## non-defective Si–O bond near the interface of amorphous SiO2 on the β-Ga2O3(-201) surface, 1.7 Å into the amorphous SiO2 from interface 1, total charge 0, reaction: Si-O + H2 → Si-H + H-O
DFT-r2SCAN results
remark: one path at one site in one model; the bonds that change differ from those named; an end point may not be fully relaxed; more than one step, with one saddle converged; the reactants have a lower arrangement; not checked against measurements
ΔE‡ (forward): 1.18 eV

## N dangling bond (backed by two Ga and one Al) near the interface of SiO2 on the polar faces of Al0.25Ga0.75N, 0.8 Å into the Al0.25Ga0.75N from interface 2, the N face, (000-1), of Al0.25Ga0.75N against SiO2, total charge 0, reaction: N• + H2 → N-H + H
DFT-r2SCAN results
remark: one path at one site in one model; the start is hardly a minimum; the top is that of the reactants' approach, before the bond breaks; the reactants have a lower arrangement; not checked against measurements
ΔE‡ (forward): 0.01 eV

## Si DB backed by three Si atoms near the Si(001)/HfO2 interface, 0.6 Å into the Si from interface 1, the upper (001) face of Si against HfO2, total charge 0, reaction: Si• + HCl → Si-Cl + H
r²SCAN+rVV10 results
remark: one path at one site in one model; the bonds that change differ from those named; the released atom ends up bonded, not free; more than one step, with one saddle converged; not checked against measurements
ΔE‡ (forward): 0.02 eV
ETS − EFS: 1.43 eV

## SiO2 layer on Si0.75Ge0.25(110) strained to match silicon in-plane, Si dangling bond (backed by three Si, a centre of the Pb family) near the interface, 0.7 Å into the Si0.75Ge0.25 from interface 2, total charge 0, reaction: Si-H + H′2 → Si-H′ + HH′
DFT-r2SCAN results
remark: one path at one site in one model; the same calculation in HSE06 missed its lab check
ΔE‡ (forward): 2.40 eV
ETS − EFS: 2.40 eV
reaction energy: 0.00 eV

## O monovacancy near the interface of ZnO(11-20) capped with amorphous Al2O3, 5.5 Å into the ZnO from interface 1, total charge 0, reaction: the O vacancy + H2 → 2 H on its cations
HISS results
remark: one path at one site in one model; not checked against measurements
ΔE‡ (forward): 0.54 eV
ETS − EFS: 1.86 eV
reaction energy: -1.32 eV

## Si dangling bond back-bonded to three Si atoms near the SiO2/Si(001) interface (model 3), 0.8 Å into the Si from interface 2, total charge 0, reaction: Si• + H2O → Si-OH + H
DFT-HSE06 results
remark: one path at one site in one model; the bonds that change differ from those named; the released atom ends up bonded, not free; the reactants have a lower arrangement; not checked against measurements
ΔE‡ (forward): 0.97 eV

## regular bond between Si and O near the interface of HfO2/SiO2 on Si0.75Ge0.25(001) under strain to Si, 1.7 Å into the amorphous SiO2 from interface 1, the upper (001) face of Si0.75Ge0.25 against SiO2, total charge 0, reaction: among the atoms of Si-O + H2, a step that breaks Hf-H and H-H and forms O-H and Si-H
RPBE results
remark: one path at one site in one model; a more direct path may be much lower; not checked against measurements
ΔE‡ (forward): 2.89 eV
ETS − EFS: 0.88 eV

## unsaturated bond on a Si atom bonded to three C atoms, close to the interface of SiO2 on 4H-SiC(11-20), 0.8 Å into the 4H-SiC from interface 1, total charge +1, reaction: Si-H + H in a bond of the channel → bare Si + H2
DFT-r2SCAN results
remark: one path at one site in one model; the bonds that change differ from those named; the H2 is bound to the site; may include a change elsewhere in the stack; the same calculation in HSE06 missed its lab check
ΔE‡ (forward): 1.06 eV
ETS − EFS: 0.78 eV
reaction energy: 0.28 eV

## near-interface Ga dangling bond backed by three N, SiO2 on the polar faces of GaN, 0.7 Å into the GaN from interface 1, the Ga face, (0001), of GaN against SiO2, total charge 0, reaction: Ga-Cl + H2O → Ga-OH + HCl
RPBE results
remark: one path at one site in one model; not checked against measurements
ΔE‡ (forward): 1.97 eV
ETS − EFS: 0.32 eV
reaction energy: 1.65 eV

## an As dangling bond (backed by two Ga and one As) near the interface of Al2O3 on As-terminated GaAs(001), 1.6 Å into the GaAs from interface 2, the lower As-terminated (001) face of GaAs against Al2O3, total charge 0, reaction: As-H + H′2 → As-H′ + HH′
RPBE results
remark: one path at one site in one model; an end point may not be fully relaxed; the climb out of an intermediate well exceeds this barrier; more than one step, with one saddle converged; not checked against measurements
ΔE‡ (forward): 0.63 eV

## O vacancy near the SiO2/Si0.5Ge0.5(001) interface, Si0.5Ge0.5 coherently strained to Si, 0.9 Å into the Si0.5Ge0.5 from interface 1, total charge 0, reaction: Si-Si + HF → Si-F + H-Si
DFT-HSE06 results
remark: one path at one site in one model; the reactants have a lower arrangement; not checked against measurements
ΔE‡ (forward): 0.78 eV
reaction energy: -1.62 eV

## Ga dangling bond with two As and one O back-bond near the Al2O3/cation-terminated In0.5Ga0.5As(001) interface, 0.5 Å into the In0.5Ga0.5As from interface 1, the upper cation-terminated (001) face of In0.5Ga0.5As against Al2O3, total charge 0, reaction: Ga-H + H2O → Ga-OH + H2
DFT-r2SCAN results
remark: one path at one site in one model; not checked against measurements
ΔE‡ (forward): 1.16 eV